Calculated properties

Crystal, Space group, Case, Functional, Lattice contribution to the thermal conductivity along a within one grain of size 100 nm [W/m-K], κL ∥ b (within one 100 nm grain) [W/m-K], c-axis κph within one 100 nm crystallite [W/m-K]
MgZnGe2O6, C2/c, at T = 600 K, DFT-r2SCAN, 2.2, 1.8, 3.0
CaNi(CO3)2, R-3, at T = 600 K, r2SCAN+U, 3.2, 3.2, 2.4
SrGeS2, Pmc21, at T = 300 K, DFT-r2SCAN, 2.3, 1.6, 1.4
SiP2O7, P21/c, at T = 600 K, DFT-r2SCAN, 8.9, 6.1, 7.4